DFT results

crystal; symmetry; theory; m*_DOS (electrons) [m_0]; conduction band effective density of states Nc at room temperature [cm⁻³]; ΔE to next CB (same spin) [eV]; mh [m_0]; density-of-states mass md* for holes [m_0]; 300 K effective density of valence-band states NV [cm⁻³]
Cs2O4P; P2_1/m, monoclinic; r2SCAN+rVV10; 4.8; 2.6e+20; 0.08; 6.0; 2.9; 1.3e+20